First-principles data

Formula & Space group & Functional & Result \\
\hline
Eu2NiH6 & I4/mmm & r²SCAN & net magnetization 1.5 μB per atom \\
TaTe3 & Cmcm & r²SCAN+rVV10 & tantalum electric field gradient (V_zz) -3.59 ×10²¹ V/m²; electric field gradient asymmetry η at the tantalum nucleus 0.18; Ta quadrupolar coupling constant C_Q (absolute value) 275 MHz; highest Ta NQR frequency 58.8 MHz \\